## Pd5Au3 [I4/mmm]
WC results
formation enthalpy: -0.07 eV/atom

## VZr₃N₄ [Cmmm, no. 65]
GGA-PBEsol results
formation enthalpy: -1.67 eV/atom